| formula | symmetry | method | remark | result |
|---|---|---|---|---|
| CuCoSe2 | P-4m2 | rVV10 | not the ground state | lowest Γ-point phonon frequency excluding acoustic modes (imaginary reported as negative) 96.18 cm^-1 |
| CoPd4In3 | P2/m | PBEsol+DMFT | - | largest persistent d-electron local moment in the paramagnet 1.463 μ_B; max. instantaneous d moment 1.764 μ_B; m*/m$_{band}$ 4.449 |